Computed values

Compound, Symmetry, Case, Method, Remark, Result
phosphorus substituted for titanium at the (131) twin boundary in C54-structured TiSi2, -, "0.73 nm² of boundary area per solute atom, cell axes in order of increasing length a, b, c", DFT-r2SCAN, not checked against measurements, "Rice-Wang embrittlement energy per solute atom, signed negative for embrittlers and positive for cohesion enhancers, solute not redistributed after cleavage -1.65 eV; solute-induced change in work of separation, without solute migration to a more stable surface site -0.36 J/m^2; free surface segregation energy E_seg (bulk TiSi2 substitutional reference, solute not moved from its as-cleaved site, exothermic negative) -2.80 eV"
gas-phase dissociative ionization e⁻ + dmae → (CH3)2NCH2CHO + H⁺ + 2 e⁻, -, parent molecule: 2-dimethylaminoethoxyl radical, CCSD(T)//ωB97X-D3(BJ), not checked against measurements, thermodynamic threshold energy at 0 K 14.30 eV
pristine Ru(0001), -, "reaction [C4H9N]H* + HfCp(NMe2)3 → [C4H9N]Hf(C5H5)(NMe2)2* + HNMe2 (HfCp(NMe2)3 = (cyclopentadienyl)tris(dimethylamido)hafnium) at a full inhibitor layer of butylamine (bound by BuNH2 → C4H10N* + ½ H2; 2.5 per nm²), 1.57 nm² supercell", r2SCAN+rVV10, not checked against measurements, reaction energy from the separated reactants to the adsorbed products -0.14 eV
I-atom loss on electron ionization of gaseous CClBr2I (products: CClBr2⁺ + I + 2 e⁻), -, -, r2SCAN-D4//ωB97X-D3(BJ), -, thermodynamic threshold energy at 0 K 9.30 eV
pristine Mo(110), -, "tetrakis(dimethylamido)hafnium adsorbed on a full inhibitor layer of pyridine (bound by pyridine → C5H4N* + ½ H2; 4.6 per nm²), less one molecule per cell,, 1.54 nm² supercell", rev-vdW-DF2//r2SCAN+rVV10, not checked against measurements, energy change on adsorption of the intact molecule (negative if bound) -0.54 eV
L12 LaPd3, Pm-3m, r2SCAN structure, r2SCAN + Boltzmann transport with a constant mean free path, this method missed its lab check, apparent carrier concentration from the magnitude of the mean Hall coefficient at 295 K 5.25 ×10²² cm⁻³; μH/λ at 295 K (mean free path λ in nm) 0.628 cm² V⁻¹ s⁻¹
"mixed H/Br-terminated Si(100)-(2×1), made from the one-H-per-dimer-atom surface by replacing 0.8 H per nm² with Br", -, "reaction H(surface) + HBr(g) → Br(surface) + H2(g), 1.18 nm² surface cell", HSE06//r2SCAN+rVV10, r2SCAN+rVV10 missed its lab check on metals, "coverage-averaged reaction energy, 0 → this coverage -0.72 eV"
perovskite (SrTiO3)_4 containing 1 Sr-site La and 1 Ti-site Al, -, "most stable arrangement found, (001)-oriented film, -2% in-plane biaxial strain, P2 symmetry, pseudocubic a ≤ b, monodomain, clamped-cell response at 0 K", DFT-PBEsol, the same calculation in r2SCAN+rVV10 missed its lab check; for one orientation of the dopants; omits the quantum motion that keeps real SrTiO3 non-polar, mean static dielectric constant ε0 84.9; static relative permittivity along the film normal 92.8; static dielectric constant along a 60.9; b-axis static dielectric constant 101; zero-frequency relative permittivity for E ∥ c 92.8